Calculated properties

- silanol-terminated SiO2(101) in the α-cristobalite structure, αOH = 4.9 OH/nm² (single silanols only), reaction O-SbBr2* + H2O → O-SbBr(OH)* + HBr (co-reactant's ligand exchange; following O-H* + SbBr3 → O-SbBr2* + HBr; the grafted Sb is bonded to one O of the surface), 1.63 nm² slab cell: ωB97M-V//r2SCAN+rVV10 with a CCSD(T) cluster correction (remark: r2SCAN+rVV10 missed its lab check on barriers; a barrierless path may exist; a lower path may exist) activation barrier relative to the adsorbed state 1.03 eV, ETS − E(separated reactants) 0.37 eV, reverse barrier from the adsorbed products 0.11 eV, overall kinetic barrier for reaction and desorption (largest cumulative climb between any state and a later one) 1.18 eV
- bare α-Al2O3(1-102), etch step CHF3(g) → CHF2 (on 1 Al and 1 O) + F (on 1 Al) (CHF3 breaking its C-F bond), 1.22 nm² cell: HSE06-D3(BJ)//r2SCAN+rVV10 (remark: not checked against measurements) activation barrier relative to the adsorbed reactants 1.60 eV, energy of the transition state with respect to the infinitely separated reactants 0.96 eV, Ea,rev 2.61 eV, overall barrier height (largest energy of any state relative to any preceding state) 1.60 eV
- LiF(100), ligand transfer F* + SiCl4 → Cl* + SiFCl3, which hands Cl to a top Li atom (originally bonded to 5 F), lateral cell area of 1.18 nm²: r2SCAN+rVV10 (remark: this method missed its lab check on barriers; a higher saddle may lie on the way; a lower path may exist; the saddle covers only a later part of the step) activation barrier relative to the adsorbed state 0.98 eV, ETS − E_separated reactants 0.57 eV, overall barrier height with desorption, max(Ej − Ei) for state j after state i 0.98 eV
- clean (110) surface of W, reaction AlHMe2 → AlMe2* + H* (dissociative adsorption), 1.13 nm² slab cell: rev-vdW-DF2//r2SCAN+rVV10 (remark: r2SCAN+rVV10 missed its lab check on barriers; a barrierless path may exist; a lower path may exist) activation barrier relative to the adsorbed state 0.12 eV, ETS − E(separated reactants) -2.58 eV, Ea,rev 0.16 eV
- 2×1-reconstructed Si0.5Ge0.5(100) surface, one Cl per dimer atom, etch step (*Ge)2(*GeCl)SiCl + Cl(g) → (*Ge)(*GeCl)SiCl2 + *Ge• (Cl• breaking the Si-Ge back bond, from the Si side), four-coordinate silicon site, initial bond distances 2.04 Å to chlorine and 2.38, 2.39 and 2.46 Å to germanium, 1.22 nm² cell: HSE06-D3(BJ)//r2SCAN+rVV10 (remark: this method missed its lab check on barriers; one random arrangement of the alloy; semilocal DFT tends to lower or remove radicals' barriers; the saddle may be that of another motion) activation barrier relative to the adsorbed state 0.02 eV
- clean (111) surface of Rh, reaction WF6 → WF5* + F* (dissociative adsorption), 0.99 nm² slab cell: rev-vdW-DF2//r2SCAN+rVV10 (remark: r2SCAN+rVV10 missed its lab check on barriers; its electronic state is in doubt; r2SCAN+rVV10's magnetism here may be an artefact; the saddle covers only part of the step; the saddle may be that of another motion) activation barrier relative to the adsorbed state 0.28 eV, ETS − E(separated reactants) 0.24 eV, Ea,rev 0.04 eV, energetic span δE, max(Ej − Ei) with state j after state i 0.28 eV
- amorphous-phase ZrSiO4, reaction Si-O + H2 → Si-H + H-O of one molecule with one Si-O bond, arithmetic mean across 3 typical bonds: rev-vdW-DF2 on r2SCAN+rVV10 geometries (remark: barely checked against measurements; a learned potential made the glass; probably about 0.2 eV too low, to judge by coupled cluster on molecules; the search is unsure in glasses with a metal; at some sites the attacked bond doesn't fully break; at some sites it includes the molecule's move from another atom, where it may react more easily) reaction barrier measured from the molecule's most stable state beside the bond 2.18 eV
- hydroxylated bixbyite In2O3(111) surface with a bridging OH density of 3.4 nm⁻², reaction O-H* + O-GaEt2* → (O)2GaEt* + C2H6 (later ligand exchange; following O-H* + GaEt3 → O-GaEt2* + C2H6; the grafted Ga is bonded to one O and one OH of the surface), 1.78 nm² slab cell: rev-vdW-DF2//r2SCAN+rVV10 (remark: r2SCAN+rVV10 missed its lab check on barriers; a lower path may exist) activation energy Ea 1.65 eV, reverse barrier from the adsorbed products 1.32 eV
- β-Si3N4(0001) surface with 6.0 NH2/nm² and 6.0 NH/nm², reaction N-SiH2(NMe2)* + NH3 → N-SiH2(NH2)* + HNMe2 (co-reactant's ligand exchange; following N-H* + SiH2(NMe2)2 → N-SiH2(NMe2)* + HNMe2; the grafted Si is bonded to one NH of the surface), periodic cell with a 1.50 nm² cross section: HSE06-D3(BJ)//r2SCAN+rVV10 with a ωB97M-V cluster correction (remark: r2SCAN+rVV10 missed its lab check on barriers) energy barrier relative to the adsorbed reactants 1.55 eV, barrier height measured from the separated reactants 1.28 eV, reverse barrier from the adsorbed products 1.41 eV
- hydroxylated monoclinic HfO2(-111), with 2.3 terminal OH and 2.3 bridging OH per nm², reaction O-H* + VO(OiPr)3 → O-VO(OiPr)2* + iPrOH (first ligand exchange), 1.31 nm² cell: ωB97M-V//r2SCAN+rVV10 (remark: r2SCAN+rVV10 missed its lab check on barriers) activation barrier relative to the adsorbed state 0.56 eV, ETS − E(separated reactants) -2.22 eV
- bare GaP(110), etch step CH3Cl(g) → CH3 (on 1 P) + Cl (on 1 Ga) (CH3Cl breaking its C-Cl bond), 1.25 nm² cell: r2SCAN+rVV10 (remark: not checked against measurements) activation barrier relative to the adsorbed state 0.66 eV, ETS − E_separated reactants 0.07 eV, reverse reaction barrier 1.92 eV, highest overall barrier between any state and a later state on the energy profile 0.66 eV
- amorphous GeSe, reaction Ge-Ge + H2S → Ge-SH + H-Ge of one molecule with one Ge-Ge bond, at the bond with the lowest transition state found: r2SCAN+rVV10 (remark: barely checked against measurements; a learned potential made the glass; probably about 0.2 eV too low, to judge by coupled cluster on molecules) reaction barrier measured from the molecule's most stable state beside the bond 0.51 eV
- wurtzite-phase ZnO(0001) ALD starting surface with 5.6 bridging hydroxyls (OH) per nm², reaction O-Sn(OMe)3* + H2O → O-Sn(OH)(OMe)2* + MeOH (co-reactant's ligand exchange; following O-H* + Sn(OMe)4 → O-Sn(OMe)3* + MeOH; the grafted Sn is bonded to one O and one OH of the surface), 1.08 nm² slab cell: RPBE//r2SCAN+rVV10 (remark: r2SCAN+rVV10 missed its lab check on barriers; a higher saddle may lie on the way; the barrier may be largely the molecule's release from another site; the polar slab has an unscreened field) activation barrier relative to the adsorbed state 0.54 eV, ETS − E(separated reactants) 0.05 eV, reverse barrier from the adsorbed products 0.19 eV, overall kinetic barrier for reaction and desorption (largest cumulative climb between any state and a later one) 0.54 eV
- hydroxylated β-Ga2O3(010) with 5.8 terminal and 5.8 bridging OH/nm², reaction O-Sn(iPr)(NMe2)2* + H2O → O-Sn(iPr)(NMe2)(OH)* + HNMe2 (co-reactant's ligand exchange; following O-H* + Sn(iPr)(NMe2)3 → O-Sn(iPr)(NMe2)2* + HNMe2; the grafted Sn is bonded to one O and two OH of the surface), 1.37 nm² slab cell: RPBE//r2SCAN+rVV10 (remark: r2SCAN+rVV10 missed its lab check on barriers; a barrierless path may exist; a higher saddle may lie on the way; the barrier may be largely the molecule's release from another site; the reference surface relaxed to a lower form) activation barrier relative to the adsorbed state 0.06 eV, ETS − E(separated reactants) -0.14 eV, reverse barrier from the adsorbed products 0.35 eV
- 6-fold site of α-AlF3(01-12), ligand transfer F* + NbCl5 → Cl* + NbFCl4, which hands Cl to a top Al atom (originally bonded to 6 F), lateral cell area of 1.92 nm²: rev-vdW-DF2//r2SCAN+rVV10 (remark: r2SCAN+rVV10 missed its lab check on barriers; a higher saddle may lie on the way; a lower path may exist) activation barrier relative to the adsorbed state 1.18 eV, ETS − E_separated reactants -0.28 eV, reverse barrier from the adsorbed products 0.95 eV
- hydroxylated monoclinic ZrO2(-111), with 4.5 bridging OH per nm², reaction O-AlEt2* + H2O → O-AlEt(OH)* + C2H6 (co-reactant's ligand exchange; following O-H* + AlEt3 → O-AlEt2* + C2H6; the grafted Al is bonded to two O of the surface), periodic cell with a 1.33 nm² cross section: HSE06-D3(BJ)//r2SCAN+rVV10 (remark: r2SCAN+rVV10 missed its lab check on barriers; a higher saddle may lie on the way; a lower path may exist; the barrier may be largely the molecule's release from another site) energy barrier relative to the adsorbed reactants 1.73 eV, barrier height measured from the separated reactants 0.42 eV